bare (100) facet of NiO, top Ni atom (originally bonded to 5 O) carrying 2 Cl and 2 py (the surface has 2 H on its O atoms; py = pyridine), 1.38 nm² cell by r2SCAN+rVV10 -> atoms-in-molecules (AIM) Bader charge of Ni 1.16 e, total ligand charge by Bader partitioning -1.16 e, distance the Ni atom is displaced outwards 2.34 Å, shortest surface bond of the Ni atom 2.04 Å, number of bonds anchoring the nickel atom to the surface that remain 1
silicon (Si), nickel on a lattice site (Ni_Si) by r2SCAN (remark: may be far off, from a poor partition) -> Bader charge on Ni for defect charge state q = +1 -0.52 e